DFT results

When PbSi4CGe4 [R3m] is calculated with MACE-MPA-0 (machine-learned potential), the formation energy is 0.37 eV per atom.
We ran WC on La4Mn3FeSi4 [Pmm2, No. 25] (remark: doubtful: it includes the strain energy of another functional's geometry) and found that its formation energy is -0.52 eV per atom.
We ran DFT (LDA) on Cu2SeI2 [Pmmm] and found that its formation energy is -0.12 eV per atom.
We ran MACE-MPA-0 (machine-learned potential) on TaWS2Se2 [C2/m, No. 12] (remark: doubtful: it includes the strain energy of another functional's geometry) and found that its formation energy is -0.67 eV per atom.